According to DFT (r2SCAN), an In dangling bond with two P and one O back bonds near the interface between Al$_2$O$_3$ and In-terminated InP(001) (0.5 Å into the InP from interface 1, the upper cation-terminated (001) face of InP against Al2O3, total charge -1, reaction: In-H + H in a bond of the channel → bare In + H2) (remark: one path at one site in one model; the bonds that change differ from those named; not checked against measurements) has an energy of the initial state relative to the neutral dangling bond alone, H2 in the gas and an electron at the conduction edge of InP of 0.58 eV, an energy of the transition state relative to the neutral dangling bond alone, H2 in the gas and an electron at the conduction edge of InP of 1.39 eV and an energy of the final state relative to the neutral dangling bond alone, H2 in the gas and an electron at the conduction edge of InP of 0.17 eV.